| Compound | Space group | Case | Theory | Mean density of states in a window of roughly ±0.2 eV centred on E_F [states/eV per atom] | Electron spin polarization in an energy window around E_F [%] | Largest on-site spin moment [Bohr magnetons] |
|---|---|---|---|---|---|---|
| MnTiSb2 | P-3m1 | (11-20) surface, 8.0 Å film | DFT-PBE | 0.711 | 7.56 | 3.698 |